Calculated properties

r2SCAN predicts that AgAuSc [I4mm] (remark: without LO-TO splitting) has a top zone-centre optical mode of 218 cm⁻¹.